orthorhombic La-123, +2% biaxial strain in the (001) plane / GGA-PBEsol / a-axis length: 3.947 Å / lattice parameter b: 3.994 Å / lattice parameter c: 11.48 Å / ρ: 6.571 g cm⁻³ / mean distance to the closest neighbouring atom: 2.127 Å / shortest Cu–neighbor distance in the first coordination shell: 1.844 Å [experiment: Ba2LaCu3O7 (La-123 structure, Pmmm): a = 3.923, c = 11.782 Å (X-ray diffraction, on the paper's own axes)]
InAlHf2O6 (#123) / MACE-MPA-0 (machine-learned potential) / V/N: 14.1 Å3/atom
SnSiS2Se2, freestanding sheet, +1.2% biaxial strain in its plane / PBEsol+D3(BJ) (remark: doubtful) / electron affinity (EA): 5.50 eV
Au5CuSn2 (#25) / DFT-LDA / density of states N(E) averaged over approximately E_F ± 0.2 eV: 0.278 states/eV per atom
MoFe2B4 (Immm), +1.5% uniaxial strain along [001] / GGA-PBEsol / distance from Mo to its farthest first-shell neighbor: 2.467 Å / strain averaged over the two transverse directions: -0.390 %
SnSi3O8 (C2) / rigid-ion Morse (force field) / modulus of rigidity (Hill average): 21.68 GPa / VRH Young's modulus: 37.71 GPa
CdSnS3 (#155), +4.5% shear strain between [0001] and [11-20] / DFT-LDA (remark: doubtful: the k-mesh, or the interpolation on it, may be too coarse) / density of states N(E) averaged over approximately E_F ± 0.2 eV: 0.023 states/eV per atom
Na2TaNbO6 (#123) / GGA-PBEsol / ΔE_f: -2.65 eV per atom